DD-RSH-CAM gives Zr on Sr's site in cubic SrTiO3 in Pm-3m a nearest-neighbour Zr–O distance, charge state +2 of 2.02 angstrom, an off-centre displacement of the Zr atom at charge +2 of 0.76 angstrom, a nearest-neighbour Zr–O distance, charge state +1 of 2.03 angstrom and an off-centre displacement of the Zr atom at charge +1 of 0.78 angstrom.
DD-RSH-CAM predicts that a Zr-on-Ti substitution in tetragonal PbTiO3 in P4mm has a nearest-neighbour Zr–O distance, charge state 0 of 1.91 angstrom and an off-centre displacement of the Zr atom at charge 0 of 0.00 angstrom.